Relaxed structures from a DFT study of these cases:
- an O vacancy with added 2 H near the interface of HfSiO4 on Si(001)
- an O vacancy near the interface of HfSiO4 on Si(001)

They can include metastable forms and reference structures, such as a clean host or a free molecule. Learned potentials proposed many of the starting structures, and made any amorphous part.

A periodic cell (H6Hf19O87Si123, charge +2), relaxed in HSE06:
235
Lattice="10.8885 0 0 0 10.8885 0 -1.2979 0.0441 32.6726" pbc="T T T"
O 9.235 1.436 0.145
O 1.19 3.952 0.083
O 3.583 6.822 0.079
Si 0.237 5.233 0.476
Si 4.81 5.781 0.467
Si 5.626 10.26 0.49
Si 8.094 2.505 0.631
Si 10.338 0.357 0.696
Si 2.546 7.932 0.738
Si 7.42 8.663 0.653
Si 2.264 2.898 0.759
Si 9.312 4.19 1.735
Si 6.477 1.253 1.784
Si 6.441 6.883 1.812
Si 3.829 4.157 1.92
Si 3.834 9.536 1.872
Si 9.182 9.583 1.897
Si 1.03 1.422 2.051
Si 1.094 6.739 2.071
Si 7.88 5.497 3.097
Si 2.457 0.008 3.236
Si 5.182 2.696 3.162
Si 10.549 8.184 3.232
Si 7.85 0.037 3.292
Si 10.566 2.855 3.291
Si 5.116 8.158 3.294
Si 2.495 5.439 3.395
Si 6.556 4.095 4.503
Si 3.798 1.392 4.583
Si 9.218 1.436 4.608
Si 9.184 6.825 4.572
Si 1.074 9.535 4.573
Si 6.492 9.541 4.627
Si 1.068 4.109 4.688
Si 3.814 6.835 4.705
Si 10.608 0.042 5.916
Si 5.212 5.436 5.942
Si 5.136 0.031 5.964
Si 2.434 2.718 5.982
Si 7.87 2.778 5.955
Si 10.569 5.497 5.965
Si 2.417 8.208 5.985
Si 7.856 8.176 5.967
Si 1.066 1.363 7.335
Si 6.511 1.4 7.298
Si 3.817 4.102 7.294
Si 9.231 4.12 7.334
Si 1.053 6.848 7.318
Si 6.523 6.804 7.345
Si 3.779 9.564 7.344
Si 9.247 9.562 7.275
Si 7.88 0.025 8.631
Si 2.446 5.478 8.631
Si 2.42 0.022 8.712
Si -0.295 2.744 8.679
Si 5.165 2.755 8.66
Si 7.883 5.461 8.716
Si -0.296 8.213 8.657
Si 5.146 8.18 8.684
Si 3.817 1.405 10.016
Si 9.206 1.376 10.024
Si 1.1 4.126 9.996
Si 3.778 6.815 10.046
Si 9.254 6.855 10.027
Si 6.541 9.551 10.012
Si 6.504 4.091 10.062
Si 1.05 9.535 10.056
Si -0.257 5.491 11.349
Si 5.188 0.043 11.352
Si 7.841 2.705 11.42
Si 2.483 2.795 11.351
Si 5.15 5.466 11.416
Si 2.416 8.171 11.412
Si 7.889 8.19 11.393
Si -0.338 10.897 11.38
Si 1.089 1.408 12.597
Si 9.246 4.127 12.653
Si 3.838 9.565 12.676
Si 6.476 1.348 12.836
Si 3.819 4.104 12.812
Si 1.06 6.808 12.798
Si 6.534 6.828 12.755
Si 9.198 9.553 12.798
Si 2.451 0.077 13.928
Si -0.255 2.757 13.923
Si 7.893 5.407 14.074
Si -0.319 8.185 14.139
Si 5.187 8.244 14.077
Si 5.14 2.728 14.231
Si 2.468 5.484 14.165
Si 7.806 10.849 14.22
Si 9.296 1.427 15.287
Si 1.163 9.616 15.295
Si 1.071 4.038 15.392
Si 3.649 1.353 15.496
Si 3.893 6.875 15.46
Si 9.125 6.865 15.489
Si 6.589 4.063 15.555
Si 6.455 9.467 15.692
Si -0.106 0.194 16.563
Si -0.545 5.21 16.561
Si 5.616 5.871 16.681
Si 2.668 8.47 16.67
Si 8.3 2.918 16.78
Si 4.77 10.697 16.847
Si 2.007 2.438 16.853
Si 7.301 7.541 16.887
O 9.309 4.152 17.246
O 0.892 1.283 17.37
O 3.66 9.575 17.597
H 10.028 10.301 17.576
H 0.259 5.727 17.779
O 1.702 7.755 17.767
O 5.313 0.742 18.11
O 8.159 2.055 18.145
H 5.211 5.519 18.064
O 2.362 2.996 18.343
O 7.626 7.53 18.509
Hf 0.591 7.134 19.204
O 3.179 0.7 19.648
Si 4.805 1.048 19.596
O 9.971 8.499 19.747
O -0.285 0.377 19.774
O 4.047 7.709 19.827
Hf 8.892 1.554 19.9
Hf 1.557 2.101 19.936
O 9.848 5.846 19.898
Hf 3.346 9.501 20.038
O -0.188 3.192 20.105
O 1.371 9.159 20.051
O 5.125 2.491 20.222
O 4.334 5.052 20.239
O 1.911 6.221 20.239
O 7.544 0.285 20.275
Hf 8.25 7.277 20.349
O 8.334 3.687 20.395
Si -0.122 9.773 20.425
O 5.217 10.589 20.502
H 7.528 4.186 20.582
Si 3.495 6.39 20.617
Si 9.808 4.411 20.683
Si 4.24 3.64 21.023
O 2.7 3.194 21.062
O 7.605 8.942 21.285
Si 6.637 10.326 21.462
O 7.134 6.051 21.555
O 1.405 0.954 21.857
O 9.319 1.617 22.002
O -0.437 9.825 21.992
O 3.166 9.788 22.07
O 9.983 4.737 22.246
O 3.623 6.725 22.164
O 9.307 7.344 22.311
O 4.9 3.895 22.512
O 6.935 0.561 22.626
O 5.741 9.225 22.583
Si 2.669 0.346 22.729
O 3.838 1.392 22.901
Si 8.056 1.649 23.077
Si 9.685 6.037 23.198
Hf 7.393 7.982 23.216
Hf -0.151 0.331 23.294
O 7.418 3.116 23.271
Hf 6.567 4.991 23.391
Hf 4.162 8.181 23.377
O 5.758 6.93 23.845
O 8.273 5.92 24.029
O 2.13 7.972 24.032
O 1.849 0.035 24.096
O 0.078 6.179 24.128
O 8.96 0.992 24.285
Hf 4.525 2.7 24.253
O 7.863 9.166 24.612
Si 1.358 6.809 24.878
O -0.235 9.997 24.907
O 5.651 1.313 25.002
O 5.639 4.35 25.149
O 2.441 5.647 25.205
O 3.998 9.235 25.164
O 2.965 3.11 25.356
Hf 1.771 9.418 25.756
Hf 8.886 10.332 25.811
Si 2.503 4.395 26.238
O 0.948 7.672 26.175
Si 5.912 1.095 26.566
Si 4.525 9.276 26.708
O 7.455 0.693 26.878
O -1.06 1.159 26.932
O 1.051 4.302 26.951
O 5.627 8.147 27.057
O 5.078 10.728 27.083
O 1.175 10.645 27.171
O 5.61 2.49 27.276
Hf 5.698 4.417 27.292
O 3.583 4.622 27.445
O 8.973 9.155 27.377
O 3.128 9.119 27.483
Si 0.205 0.786 27.819
O 7.619 4.714 27.75
O 1.129 2.021 28.387
Si 5.785 7.658 28.627
Hf 8.403 1.108 28.674
O 5.166 6.155 28.666
Hf 0.587 4.1 28.802
O 9.559 3.196 28.878
Si 8.475 8.886 28.891
Si 8.643 4.588 29
O 7.372 7.688 28.979
O 3.53 0.851 29.06
O -0.928 5.592 29.076
O -0.593 0.309 29.173
O 7.844 10.269 29.425
O 5.262 3.829 29.513
Si 2.304 1.699 29.575
O 4.893 8.598 29.559
Hf 3.656 5.053 29.747
O 1.61 5.716 29.659
Hf 3.347 9.812 29.739
O 7.151 2.077 29.753
O -1.087 8.509 29.807
O 2.402 3.31 29.887
O 1.617 8.801 29.94
O 7.721 4.535 30.335
Si 6.541 3.393 30.429
Hf 0.167 7.022 30.435
O 1.576 0.668 30.597
Hf 0.178 10.107 30.754
O 3.961 5.379 31.617
O 3.853 10.28 31.602
O -0.958 6.106 31.739
O 6.097 3.173 31.951
H 6.536 8.313 31.951
O -1.058 10.8 32.048
O 0.401 8.432 32.063
H 1.663 2.247 32.329

A periodic cell (H6Hf19O87Si123, charge +1, net moment 1 μB), relaxed in HSE06:
235
Lattice="10.8885 0 0 0 10.8885 0 -1.2979 0.0441 32.6726" pbc="T T T"
O 1.186 3.945 0.093
O 3.586 6.822 0.086
O 9.239 1.435 0.159
Si 4.816 5.779 0.447
Si 0.241 5.236 0.469
Si 5.621 10.258 0.478
Si 8.099 2.508 0.632
Si 7.42 8.666 0.65
Si 10.341 0.355 0.704
Si 2.547 7.931 0.737
Si 2.265 2.895 0.762
Si 9.316 4.195 1.733
Si 6.474 1.254 1.774
Si 6.439 6.883 1.803
Si 3.832 4.161 1.912
Si 3.833 9.537 1.868
Si 9.178 9.584 1.9
Si 1.029 1.424 2.057
Si 1.093 6.739 2.069
Si 7.877 5.5 3.09
Si 2.456 0.007 3.235
Si 5.18 2.697 3.154
Si 10.546 8.184 3.228
Si 7.843 0.042 3.287
Si 10.564 2.862 3.291
Si 5.114 8.159 3.287
Si 2.494 5.44 3.39
Si 6.551 4.1 4.494
Si 3.793 1.397 4.576
Si 9.21 1.443 4.602
Si 9.178 6.828 4.565
Si 1.067 9.538 4.568
Si 6.485 9.545 4.621
Si 1.064 4.117 4.686
Si 3.809 6.84 4.698
Si 10.599 0.048 5.908
Si 5.205 5.44 5.934
Si 5.129 0.035 5.958
Si 2.428 2.722 5.976
Si 7.862 2.785 5.95
Si 10.561 5.504 5.961
Si 2.409 8.212 5.979
Si 7.849 8.18 5.959
Si 1.056 1.37 7.325
Si 6.5 1.408 7.29
Si 3.807 4.109 7.285
Si 9.22 4.129 7.329
Si 6.513 6.811 7.336
Si 1.04 6.859 7.312
Si 3.767 9.573 7.336
Si 9.236 9.568 7.265
Si 7.866 0.029 8.62
Si 2.431 5.485 8.62
Si 2.407 0.031 8.706
Si -0.306 2.749 8.672
Si 5.151 2.763 8.653
Si 7.869 5.472 8.711
Si -0.306 8.229 8.653
Si 5.133 8.187 8.674
Si 3.8 1.415 10.008
Si 9.191 1.379 10.009
Si 1.088 4.133 9.987
Si 3.757 6.827 10.03
Si 9.24 6.872 10.016
Si 6.52 9.563 10.002
Si 6.486 4.101 10.053
Si 1.035 9.555 10.056
Si 5.165 0.054 11.348
Si -0.272 5.503 11.332
Si -0.353 0.032 11.387
Si 7.823 2.703 11.399
Si 2.47 2.805 11.351
Si 5.12 5.473 11.403
Si 2.401 8.184 11.402
Si 7.872 8.208 11.384
Si 1.071 1.44 12.61
Si 9.226 4.129 12.615
Si 6.5 6.848 12.724
Si 3.813 9.58 12.673
Si 6.455 1.363 12.825
Si 3.8 4.113 12.815
Si 1.044 6.818 12.778
Si 9.171 9.576 12.794
Si 2.416 0.083 13.938
Si -0.268 2.816 13.941
Si 7.848 5.386 14.018
Si -0.345 8.181 14.118
Si 5.172 8.258 14.066
Si 5.128 2.741 14.237
Si 2.443 5.501 14.167
Si 7.787 10.883 14.22
Si 9.271 1.483 15.277
Si 1.115 9.608 15.289
Si 1.015 4.125 15.43
Si 9.081 6.816 15.383
Si 3.872 6.894 15.442
Si 3.622 1.376 15.482
Si 6.585 4.082 15.558
Si 6.443 9.479 15.672
Si -0.163 0.201 16.533
Si 5.59 5.886 16.666
Si 2.619 8.457 16.664
Si 8.334 2.992 16.806
Si 4.728 10.69 16.843
Si 1.964 2.458 16.869
Si -0.479 5.372 16.897
Si 7.301 7.531 16.876
O 0.854 1.288 17.279
O 9.294 4.255 17.304
O 3.618 9.571 17.524
H 9.973 10.331 17.562
H 10.087 6.75 17.663
O 1.654 7.695 17.714
H 0.622 5.262 18.045
H 5.176 5.517 18.04
O 5.287 0.702 18.108
O 8.203 2.051 18.102
O 2.34 2.946 18.36
O 7.621 7.536 18.485
Hf 0.531 7.042 19.159
Si 4.795 1.018 19.606
O 3.172 0.657 19.666
O 4.015 7.711 19.738
O 9.969 8.491 19.748
O -0.268 0.405 19.8
Hf 8.866 1.669 19.939
Hf 1.548 2.105 20.021
O 9.782 5.804 19.957
O 1.375 9.168 20.023
Hf 3.328 9.485 20.14
O 5.112 2.475 20.188
O -0.118 3.217 20.155
O 4.354 5.066 20.223
O 1.91 6.185 20.221
O 7.517 0.356 20.293
Hf 8.265 7.27 20.346
Si -0.116 9.778 20.404
O 8.33 3.559 20.485
O 5.217 10.576 20.526
Si 3.481 6.399 20.561
Si 9.705 4.336 20.727
Si 4.279 3.649 20.995
O 2.742 3.196 21.09
O 7.629 8.97 21.28
Si 6.664 10.346 21.455
O 7.09 6.205 21.647
O 1.419 0.974 21.919
O -0.389 9.806 21.988
O 9.362 1.557 22.083
O 3.636 6.805 22.099
O 3.153 9.79 22.138
O 9.972 4.719 22.283
O 9.322 7.343 22.317
O 4.943 3.894 22.487
O 5.74 9.201 22.587
O 6.949 0.531 22.67
Si 2.675 0.353 22.79
O 3.863 1.378 22.934
Si 8.069 1.621 23.12
Si 9.699 6.031 23.202
Hf 7.38 7.96 23.185
Hf -0.159 0.307 23.295
Hf 6.624 4.983 23.324
O 7.411 3.074 23.355
Hf 4.19 8.152 23.407
O 5.752 6.908 23.883
O 8.289 5.91 24.042
O 2.144 7.962 24.058
O 1.849 0.045 24.151
Hf 4.592 2.707 24.228
O 0.085 6.181 24.15
O 8.954 0.948 24.339
O 7.874 9.111 24.633
Si 1.368 6.797 24.894
O -0.222 9.956 24.932
O 5.675 1.307 25.02
O 5.67 4.365 25.149
O 2.461 5.636 25.208
O 3.986 9.243 25.2
O 3.028 3.105 25.345
Hf 1.762 9.409 25.76
Hf 8.885 10.28 25.805
Si 2.54 4.376 26.224
O 0.977 7.649 26.207
Si 5.93 1.095 26.579
Si 4.529 9.297 26.731
O 7.457 0.644 26.898
O 1.087 4.27 26.942
O -1.058 1.147 26.952
O 5.649 8.187 27.09
O 5.057 10.759 27.109
Hf 5.732 4.429 27.236
O 1.179 10.612 27.216
O 5.68 2.502 27.293
O 3.61 4.604 27.445
O 8.985 9.135 27.408
O 3.152 9.116 27.539
O 7.641 4.735 27.745
Si 0.205 0.768 27.831
O 1.131 2.005 28.399
O 5.18 6.152 28.648
Si 5.792 7.658 28.643
Hf 8.406 1.09 28.672
Hf 0.603 4.091 28.787
O 9.574 3.205 28.872
Si 8.476 8.877 28.912
Si 8.659 4.595 28.993
O 7.375 7.68 29.014
O 3.531 0.838 29.086
O -0.909 5.599 29.074
O -0.595 0.304 29.193
O 5.275 3.822 29.532
O 7.848 10.26 29.452
Si 2.302 1.688 29.588
O 1.625 5.709 29.648
O 4.895 8.568 29.604
Hf 3.681 5.039 29.718
Hf 3.344 9.784 29.717
O 7.179 2.071 29.778
O -1.086 8.502 29.832
O 2.407 3.302 29.889
O 1.609 8.782 29.949
O 7.739 4.539 30.332
Si 6.561 3.394 30.428
Hf 0.183 7.015 30.418
O 1.567 0.666 30.616
Hf 0.178 10.1 30.76
O 3.964 5.383 31.603
O 3.844 10.269 31.599
O -0.944 6.104 31.737
O 6.117 3.186 31.956
H 6.545 8.314 31.952
O 0.402 8.429 32.072
O -1.051 10.791 32.068
H 1.663 2.239 32.336

A periodic cell (H6Hf19O87Si123), relaxed in HSE06:
235
Lattice="10.8885 0 0 0 10.8885 0 -1.2979 0.0441 32.6726" pbc="T T T"
O 1.196 3.949 0.093
O 3.59 6.825 0.083
O 9.249 1.438 0.16
Si 0.246 5.234 0.482
Si 4.82 5.782 0.452
Si 5.627 10.259 0.482
Si 8.106 2.507 0.64
Si 10.349 0.358 0.713
Si 2.551 7.932 0.743
Si 7.427 8.669 0.655
Si 2.273 2.898 0.766
Si 9.322 4.194 1.743
Si 6.482 1.254 1.781
Si 6.446 6.886 1.808
Si 3.84 4.163 1.918
Si 3.84 9.538 1.873
Si 9.186 9.586 1.906
Si 1.039 1.427 2.063
Si 1.101 6.739 2.078
Si 7.887 5.505 3.099
Si 2.467 0.012 3.242
Si 5.191 2.701 3.162
Si 10.556 8.188 3.237
Si 7.853 0.043 3.296
Si 10.576 2.863 3.301
Si 5.124 8.163 3.295
Si 2.505 5.442 3.399
Si 6.562 4.103 4.504
Si 3.806 1.401 4.585
Si 9.222 1.444 4.611
Si 9.189 6.833 4.577
Si 1.079 9.542 4.576
Si 6.497 9.548 4.632
Si 1.077 4.119 4.697
Si 3.821 6.843 4.707
Si 10.613 0.051 5.918
Si 5.219 5.445 5.945
Si 5.142 0.042 5.968
Si 2.443 2.726 5.989
Si 7.875 2.789 5.959
Si 10.575 5.509 5.972
Si 2.421 8.217 5.987
Si 7.863 8.186 5.972
Si 1.07 1.372 7.338
Si 6.516 1.414 7.303
Si 3.824 4.114 7.299
Si 9.234 4.133 7.339
Si 6.528 6.816 7.349
Si 1.056 6.864 7.324
Si 3.781 9.577 7.345
Si 9.252 9.574 7.28
Si 7.886 0.04 8.634
Si 2.45 5.493 8.632
Si 2.422 0.033 8.718
Si -0.289 2.756 8.682
Si 5.173 2.771 8.669
Si 7.887 5.476 8.723
Si -0.29 8.232 8.669
Si 5.147 8.194 8.683
Si 3.817 1.421 10.016
Si 9.21 1.391 10.028
Si 1.105 4.141 9.995
Si 3.779 6.833 10.046
Si 9.258 6.871 10.034
Si 6.54 9.567 10.008
Si 6.508 4.111 10.075
Si 1.054 9.555 10.073
Si 5.188 0.06 11.349
Si -0.333 0.037 11.396
Si 7.854 2.724 11.426
Si 2.489 2.816 11.351
Si -0.249 5.504 11.35
Si 5.148 5.491 11.424
Si 2.417 8.179 11.422
Si 7.882 8.209 11.391
Si 1.087 1.457 12.612
Si 9.259 4.146 12.663
Si 3.84 9.582 12.674
Si 6.475 1.373 12.828
Si 3.813 4.132 12.818
Si 1.065 6.81 12.808
Si 6.533 6.849 12.765
Si 9.191 9.569 12.792
Si 2.449 0.102 13.911
Si -0.221 2.825 13.967
Si 7.908 5.436 14.071
Si -0.349 8.173 14.121
Si 5.189 8.271 14.088
Si 5.151 2.767 14.223
Si 2.456 5.479 14.2
Si 7.804 10.877 14.207
Si 1.137 9.613 15.226
Si 9.291 1.465 15.255
Si 3.658 1.39 15.46
Si 1.028 4.121 15.512
Si 9.178 6.809 15.507
Si 3.885 6.897 15.462
Si 6.618 4.09 15.551
Si 6.468 9.507 15.692
Si -0.14 0.176 16.501
Si 2.617 8.5 16.636
Si 5.658 5.921 16.655
Si 1.995 2.41 16.845
Si 8.348 2.958 16.785
Si 4.745 10.725 16.816
Si -0.449 5.352 16.879
Si 7.356 7.575 16.857
O 0.868 1.253 17.276
O 9.322 4.176 17.284
O 3.612 9.63 17.405
H 2.911 5.538 17.485
H 10.003 10.291 17.527
O 1.571 7.846 17.694
H 2.782 4.91 17.867
H 5.309 5.546 18.044
O 5.217 0.723 18.135
O 8.191 2.004 18.082
O 2.394 2.823 18.372
O 7.665 7.567 18.488
Hf 0.476 6.928 18.984
O 3.952 7.663 19.284
Si 4.72 0.979 19.637
O 10.054 8.451 19.718
O -0.237 0.389 19.804
O 3.136 0.547 19.797
Hf 8.879 1.653 19.897
O 9.746 5.775 19.936
Hf 1.525 2.021 19.995
O -0.14 3.182 20.135
O 1.885 6.132 20.053
O 1.467 9.241 20.133
O 5.032 2.448 20.232
O 7.554 0.329 20.289
O 4.325 5.111 20.311
Si 3.456 6.474 20.27
Hf 8.301 7.281 20.322
Hf 3.4 9.313 20.309
Si -0.054 9.751 20.401
O 8.308 3.522 20.484
O 5.239 10.536 20.529
Si 9.683 4.306 20.704
Si 4.202 3.645 21.014
O 2.669 3.202 21.073
O 7.63 8.957 21.285
Si 6.685 10.352 21.44
O 7.102 6.19 21.62
O 3.57 7.424 21.62
O 1.372 1.004 21.98
O -0.417 9.798 21.976
O 9.357 1.559 22.093
O 9.939 4.711 22.265
O 9.311 7.345 22.326
O 3.195 9.884 22.293
O 4.886 3.918 22.503
O 5.764 9.229 22.614
O 6.932 0.547 22.651
Si 2.64 0.426 22.855
O 3.803 1.479 22.982
Si 8.055 1.623 23.108
Si 9.673 6.02 23.191
Hf 7.353 7.941 23.158
Hf -0.192 0.3 23.277
O 7.379 3.07 23.348
Hf 6.612 4.974 23.256
Hf 4.158 8.235 23.38
O 5.642 6.874 23.743
O 8.254 5.909 24.029
O 2.15 7.901 24.021
O 0.06 6.154 24.147
O 1.805 0.093 24.212
O 8.913 0.932 24.341
Hf 4.608 2.736 24.266
O 7.844 9.057 24.646
Si 1.35 6.771 24.879
O -0.253 9.927 24.929
O 5.677 1.294 25.014
O 5.68 4.401 25.157
O 2.436 5.606 25.201
O 3.956 9.256 25.194
O 3.041 3.095 25.395
Hf 1.723 9.415 25.748
Hf 8.854 10.259 25.785
Si 2.533 4.371 26.244
O 0.966 7.638 26.182
Si 5.917 1.092 26.575
Si 4.502 9.3 26.727
O 7.438 0.633 26.906
O 9.815 1.141 26.952
O 1.08 4.268 26.964
O 5.625 8.187 27.078
O 5.036 10.759 27.104
Hf 5.73 4.438 27.227
O 1.155 10.591 27.223
O 5.662 2.507 27.275
O 8.98 9.141 27.411
O 3.604 4.625 27.459
O 3.131 9.112 27.538
O 7.639 4.729 27.746
Si 0.189 0.759 27.83
O 1.124 1.993 28.395
Si 5.783 7.661 28.633
Hf 8.396 1.079 28.669
O 5.182 6.152 28.651
Hf 0.595 4.082 28.804
O 9.567 3.197 28.879
Si 8.472 8.876 28.912
Si 8.653 4.588 28.996
O 7.367 7.681 29
O 3.529 0.836 29.082
O -0.916 5.592 29.082
O -0.605 0.301 29.198
O 5.266 3.817 29.54
O 7.841 10.253 29.461
Si 2.297 1.681 29.582
O 4.89 8.573 29.596
Hf 3.68 5.037 29.72
O 1.617 5.701 29.662
Hf 3.337 9.785 29.723
O 7.168 2.068 29.769
O -1.092 8.495 29.834
O 2.4 3.293 29.887
O 1.606 8.775 29.954
O 7.732 4.534 30.334
Si 6.555 3.388 30.431
Hf 0.179 7.01 30.43
O 1.568 0.653 30.609
Hf 0.171 10.093 30.763
O 3.964 5.384 31.604
O 3.848 10.268 31.6
O -0.949 6.101 31.745
O 6.119 3.178 31.96
H 6.551 8.32 31.956
O 0.399 8.426 32.077
O -1.047 10.793 32.072
H 1.668 2.244 32.336

A periodic cell (H6Hf19O87Si123), relaxed in HSE06:
235
Lattice="10.8885 0 0 0 10.8885 0 -1.2979 0.0441 32.6726" pbc="T T T"
O 9.217 1.397 0.146
O 1.158 3.914 0.077
O 3.561 6.79 0.088
Si 4.796 5.753 0.449
Si 0.221 5.21 0.458
Si 5.603 10.227 0.466
Si 8.083 2.475 0.627
Si 7.392 8.623 0.638
Si 10.323 0.32 0.691
Si 2.234 2.862 0.749
Si 2.527 7.906 0.734
Si 9.298 4.159 1.729
Si 6.455 1.216 1.764
Si 6.416 6.847 1.807
Si 3.808 4.12 1.896
Si 3.817 9.503 1.864
Si 9.155 9.542 1.878
Si 1.005 1.387 2.05
Si 1.072 6.706 2.06
Si 5.15 2.651 3.141
Si 7.851 5.454 3.086
Si 10.513 8.139 3.215
Si 2.428 10.852 3.228
Si 10.539 2.817 3.286
Si 5.087 8.118 3.286
Si 7.82 10.881 3.272
Si 2.468 5.392 3.374
Si 6.521 4.048 4.484
Si 3.768 1.349 4.569
Si 9.184 1.389 4.59
Si 9.151 6.781 4.559
Si 1.035 9.487 4.554
Si 6.464 9.5 4.614
Si 1.042 4.068 4.676
Si 3.78 6.786 4.686
Si 7.829 2.725 5.935
Si 5.172 5.383 5.925
Si 10.534 5.449 5.948
Si 5.101 10.871 5.949
Si 10.566 10.878 5.898
Si 2.399 2.668 5.969
Si 2.369 8.148 5.96
Si 7.818 8.127 5.954
Si 1.025 1.308 7.313
Si 6.473 1.351 7.285
Si 3.778 4.049 7.282
Si 9.191 4.067 7.305
Si 1.01 6.793 7.307
Si 6.481 6.751 7.325
Si 3.73 9.504 7.307
Si 9.206 9.511 7.263
Si 5.122 2.7 8.649
Si 2.397 5.415 8.62
Si -0.343 8.156 8.646
Si 7.833 10.857 8.62
Si -0.343 2.686 8.651
Si 7.84 5.401 8.688
Si 5.084 8.12 8.652
Si 2.372 10.838 8.679
Si 3.769 1.323 9.977
Si 9.164 1.326 10.006
Si 6.466 4.041 10.044
Si 1.049 4.051 9.978
Si 3.726 6.757 10.028
Si 9.199 6.793 10.005
Si 1.005 9.477 10.04
Si 6.466 9.492 9.978
Si 2.428 2.686 11.31
Si -0.312 5.421 11.322
Si 7.795 8.12 11.343
Si 5.126 10.866 11.341
Si 7.791 2.644 11.403
Si 5.103 5.409 11.394
Si 2.362 8.107 11.4
Si -0.383 10.843 11.359
Si 1.055 1.322 12.61
Si 9.192 4.065 12.637
Si 3.784 3.984 12.733
Si 3.778 9.5 12.678
Si 9.092 9.502 12.711
Si 6.42 1.289 12.818
Si 1.003 6.732 12.769
Si 6.459 6.784 12.755
Si -0.295 2.697 13.901
Si 7.823 5.351 14.049
Si -0.458 8.127 14.025
Si 2.412 10.878 13.975
Si 2.446 5.343 14.064
Si 5.127 8.215 14.107
Si 5.085 2.658 14.223
Si 7.742 10.78 14.188
Si 9.233 1.367 15.233
Si 1.002 9.509 15.215
Si 1.033 3.979 15.361
Si 3.851 6.723 15.37
Si 9.049 6.813 15.438
Si 3.632 1.279 15.531
Si 6.543 4.007 15.545
Si 6.396 9.463 15.729
H 0.975 6.676 15.849
Si 1.978 7.716 16.306
Si -0.195 0.112 16.516
Si -0.537 5.229 16.532
Si 8.3 2.888 16.742
Si 5.571 5.819 16.677
Si 1.952 2.371 16.82
Si 7.256 7.514 16.878
Si 4.82 10.773 17.013
O 9.297 4.14 17.149
O 0.858 1.184 17.207
H 9.959 10.273 17.58
H 0.155 5.793 17.784
O 1.73 7.726 17.912
O 3.925 9.773 17.949
H 5.126 5.466 18.046
O 5.379 1.017 18.109
O 8.227 2.014 18.086
O 2.252 2.945 18.305
O 7.618 7.534 18.485
Hf 0.595 7.19 19.367
Si 4.846 1.156 19.623
O -0.224 0.503 19.802
O 3.222 0.838 19.75
O 9.964 8.599 19.769
Hf 8.905 1.759 19.926
O 9.826 5.916 19.932
Hf 3.39 9.566 19.87
Hf 1.583 2.191 20.041
O 4.093 7.769 20.032
O -0.092 3.319 20.145
O 1.378 9.22 20.064
O 7.588 0.432 20.312
O 5.179 2.583 20.276
O 4.368 5.145 20.28
Hf 8.252 7.349 20.346
O 8.351 3.665 20.421
O 1.926 6.287 20.393
Si -0.1 9.883 20.419
O 5.27 10.669 20.481
Si 9.725 4.432 20.694
Si 3.513 6.444 20.754
Si 4.302 3.727 21.047
O 2.755 3.307 21.108
O 7.632 9.043 21.258
Si 6.682 10.438 21.442
O 7.097 6.282 21.658
O 1.433 1.047 21.922
O -0.403 9.911 21.998
O 9.394 1.678 22.092
O 3.207 9.852 22.082
O 9.97 4.809 22.255
O 3.645 6.678 22.321
O 9.335 7.422 22.313
O 4.948 3.973 22.544
O 5.78 9.312 22.589
Si 2.71 0.381 22.739
O 6.973 0.633 22.659
O 3.862 1.452 22.942
Si 8.089 1.726 23.115
Si 9.7 6.106 23.194
Hf 7.384 8.06 23.18
Hf -0.13 0.414 23.29
Hf 4.17 8.281 23.337
O 7.425 3.175 23.363
Hf 6.612 5.094 23.353
O 5.781 7.028 23.886
O 8.305 5.984 24.049
O 2.129 8.045 24.045
O 1.884 0.081 24.118
O 0.096 6.238 24.134
Hf 4.595 2.758 24.234
O 8.969 1.042 24.34
O 7.894 9.196 24.639
Si 1.37 6.868 24.881
O -0.201 10.058 24.937
O 5.689 1.359 25.02
O 5.674 4.438 25.182
O 2.449 5.708 25.236
O 4.004 9.273 25.18
O 3.028 3.171 25.351
Hf 1.765 9.478 25.726
Hf 8.9 10.37 25.791
Si 2.534 4.436 26.231
O 0.966 7.726 26.188
Si 5.931 1.14 26.578
Si 4.545 9.318 26.709
O 7.467 0.723 26.907
O -1.04 1.203 26.967
O 1.082 4.304 26.954
O 5.651 8.197 27.078
O 5.09 10.774 27.093
Hf 5.727 4.463 27.238
O 1.204 10.655 27.224
O 5.636 2.536 27.297
O 8.989 9.215 27.401
O 3.599 4.654 27.462
O 3.171 9.152 27.527
Si 0.218 0.797 27.839
O 7.641 4.738 27.759
O 1.141 2.034 28.412
Si 5.802 7.684 28.632
Hf 8.418 1.117 28.68
O 5.196 6.175 28.661
Hf 0.604 4.108 28.795
O 9.575 3.217 28.901
Si 8.484 8.918 28.897
Si 8.653 4.604 29.009
O 7.387 7.714 28.992
O 3.546 0.865 29.087
O -0.918 5.612 29.078
O -0.582 0.321 29.196
O 5.264 3.841 29.547
O 7.854 10.288 29.465
Si 2.315 1.71 29.594
O 4.906 8.596 29.594
Hf 3.681 5.062 29.716
O 1.617 5.726 29.657
Hf 3.345 9.8 29.689
O 7.172 2.092 29.77
O -1.081 8.519 29.815
O 2.413 3.323 29.902
O 1.614 8.792 29.939
O 7.73 4.551 30.349
Si 6.551 3.406 30.434
Hf 0.167 7.019 30.416
O 1.58 0.673 30.609
Hf 0.191 10.105 30.75
O 3.962 5.383 31.606
O 3.832 10.258 31.588
O -0.955 6.091 31.733
H 6.51 8.261 31.942
O 6.106 3.172 31.958
O 0.397 8.419 32.063
O -1.054 10.774 32.057
H 1.625 2.203 32.322
